Calculated properties

LAK run on Al2PSb (space group R3m), neutral Al-on-Sb antisite, 28-atom cell (remark: doubtful) finished: net μ_spin per cell = 0.220 μB, highest spin magnetic moment among all atomic sites = 0.020 μB
PBE run on Al3Pt2, film, in (10-10) orientation,, around 11 Å in thickness finished: electronic DOS in a window of about ±0.2 eV centered on the Fermi energy = 0.291 states/eV per atom
LDA run on Pd, (311) film, about 10 Å thick, with Co for the outermost Pd finished: total magnetic moment per atom = 0.7 μB/atom
PBE run on PtNi3Ti4Si4 (space group P-43m, cubic) finished: D_calc = 6.171 g/cm³, mean nearest-neighbour distance = 2.433 Å, a-axis lattice constant = 5.663 Å, mean nearest-neighbour (NN) distance of nickel for a coordination number of 8 = 2.431 Å, mean nearest-neighbour (NN) distance of platinum for a coordination number of 8 = 2.519 Å
PW91 run on CrB-type molybdenum monoboride, (001) surface, t_film = 4.6 Å (remark: doubtful: it includes the strain energy of another functional's geometry) finished: surface formation energy = 3.5 J/m²
PBEsol run on CrNb4N5 (space group I4/mmm, tetragonal), (001) surface, t_film = 11.0 Å (remark: not the ground state) finished: spin polarization around the Fermi energy = 21.80 %
PBE run on D019 MoRh3 (space group P63/mmc), neutral Rh vacancy, 24-atom cell finished: electronic DOS in a window of about ±0.4 eV centered on the Fermi energy = 0.855 states/eV per atom
PBEsol run on PdCo (space group P6_3/mmc, hexagonal) finished: a-axis lattice constant = 2.652 Å, c lattice constant = 8.430 Å, D_calc = 10.70 g/cm³, mean nearest-neighbour distance = 2.605 Å, minimum nearest-neighbour distance = 2.605 Å
PBEsol run on Ca6As3Br2Cl (space group P31m, trigonal) finished: bulk modulus B_0 = 35 GPa
PBE run on copper (space group Fm-3m, cubic), (111) surface, t_film = 12.6 Å finished: mean nearest-neighbour distance = 2.563 Å, extent of the slab's atomic coordinates along the surface normal = 10.45 Å, minimum nearest-neighbour distance = 2.561 Å
HSE06 run on SnPbSTe (space group R3m, rhombohedral), (11-20) surface, t_film = 8.6 Å finished: computed minimum direct band gap = 1.420 eV
HSE03 run on anhydrous sodium sulfate-V, (010) surface, t_film = 7.3 Å finished: electron affinity χ = 1.8 eV
LDA run on LuMg, film, in (11-20) orientation,, ~10 Å thick, outermost Lu replaced by Y finished: electronic DOS in a window of about ±0.2 eV centered on the Fermi energy = 1.498 states/eV per atom
vdW-DF-cx run on rutile-type ruthenium oxide, neutral O monovacancy, 24-atom simulation cell, Ru-rich chemical potentials (remark: doubtful: it includes the strain energy of another functional's geometry) finished: defect formation energy = 2.3 eV
PBE+D3(BJ) run on ordered InP0.25As0.75 (space group R3m, rhombohedral), substitutional C impurity at the As site (site 1 of 3), substitution level 1/12 (remark: doubtful: it includes the strain energy of another functional's geometry) finished: ΔE_sub = 3.2 eV
HSEsol run on GaIn2As3 (space group I-4m2, tetragonal) finished: computed energy band gap = 0.5 eV